DFT results

r²SCAN gives CuPtMg2 (space group Fm-3m, cubic) a position of the reflectivity dip of 550 nm and a reflectivity at the dip wavelength of 61 %.
r²SCAN predicts that Al2Ag2Y (space group I4/mmm, tetragonal) has a position of the reflectivity dip of 460 nm and a reflectivity at the dip wavelength of 36 %.